First-principles data

DFT-PBE predicts that WSO6 [P4/mmm] has a formation energy of -0.88 eV per atom. DFT-r2SCAN gives CsKMgSe2 [P-4m2] a formation energy of -1.03 eV per atom. PET-OMAD-S (machine-learned potential) gives Ga3PAs2 [Pmn21] a formation energy of -0.34 eV per atom. DFT-PBE predicts that Ba2FeNbO6 [P4/mmm] (remark: not the ground state) has a formation energy of -2.71 eV per atom. PBE+D3 gives Sn3Si2GeS12 [P1] (remark: doubtful: it includes the strain energy of another functional's geometry) a formation energy of -0.44 eV per atom. DFT-PBE gives CuNiRu [P3m1] a formation energy of 0.16 eV per atom. revPBE predicts that Ag₃Pt [P2/m] (remark: doubtful: it includes the strain energy of another functional's geometry) has a formation energy of 0.04 eV per atom. DFT-PBE predicts that Ni₂Co₂Fe₃ [Cm] (remark: doubtful: it includes the strain energy of another functional's geometry) has a formation energy of 0.03 eV per atom. DFT-PBE gives NbCrNaS₄ [P2/m] a formation energy of -0.99 eV per atom. DFT-PBE predicts that Zr₂Ag [I4/mmm] has a formation energy of -0.12 eV per atom. DFT-r2SCAN predicts that ordered In₀.₅Ga₀.₅Se [P-6m2] (remark: doubtful: it includes the strain energy of another functional's geometry) has a formation energy of -0.65 eV per atom. LAK predicts that GaB₄P₅ [Cm] (remark: doubtful: it includes the strain energy of another functional's geometry) has a formation energy of -0.35 eV per atom. DFT-PBE gives Zr₂Si₃C₄Ge [P3m1] (remark: doubtful: it includes the strain energy of another functional's geometry) a formation energy of -0.08 eV per atom. LAK gives Si₄C₃Ge [P3m1] (remark: doubtful: it includes the strain energy of another functional's geometry) a formation energy of 0.12 eV per atom. DFT-r2SCAN predicts that BaC₈ [Fddd] (remark: doubtful: it includes the strain energy of another functional's geometry) has a formation energy of -0.20 eV per atom. DFT-PBEsol predicts that Mg₅S₃SeTe [Imm2] has a formation energy of -1.23 eV per atom. MACE-MPA-0 (machine-learned potential) predicts that NiPtCuAl [F-43m] has a formation energy of -0.46 eV per atom. PET-OMAD-S (machine-learned potential) predicts that ZrTaTe₄ [P2/m] (remark: doubtful: it includes the strain energy of another functional's geometry) has a formation energy of -0.60 eV per atom. DFT-PBEsol predicts that Nb₂Ti₃MoN₆ [P4/mmm] has a formation energy of -1.39 eV per atom. DFT (LDA) gives NbScP₂Cl₂ [Pm] (remark: doubtful: it includes the strain energy of another functional's geometry) a formation energy of -1.21 eV per atom. DFT-PBEsol gives LaNbO4 [P-4m2] a formation energy of -2.88 eV per atom. DFT-PBEsol gives GeSiCSn [Pmm2] a formation energy of 0.43 eV per atom. DFT-r2SCAN gives TlBiW2O6 [Pmm2] a formation energy of -1.53 eV per atom. MACE-MPA-0 (machine-learned potential) predicts that BAlN₂ [P-4m2] has a formation energy of -1.02 eV per atom. DFT-PBE gives Lu4Co7Ni3Ga4 [R-3m] a formation energy of -0.42 eV per atom. DFT (LDA) gives ordered InSe₀.₅S₀.₅ [Pmn2₁] a formation energy of -0.55 eV per atom. MACE-MPA-0 (machine-learned potential) predicts that Pb5Hf4ZrO15 [Cmm2] has a formation energy of -2.70 eV per atom. DFT-r2SCAN predicts that AgNi₂Co₂ [R-3m] (remark: doubtful: it includes the strain energy of another functional's geometry) has a formation energy of 0.24 eV per atom. DFT-PBEsol gives ZrNbC2 [P4/mmm] a formation energy of -0.79 eV per atom. DFT-PBEsol predicts that NbC2 [P6/mmm] has a formation energy of 1.12 eV per atom. MACE-MPA-0 (machine-learned potential) gives ordered Sn₀.₅Ge₀.₅O [P4/nmm] (remark: doubtful: it includes the strain energy of another functional's geometry) a formation energy of -1.25 eV per atom. DFT-PBE predicts that BiAgCd₂O₄ [Pmc2₁] has a formation energy of -0.85 eV per atom.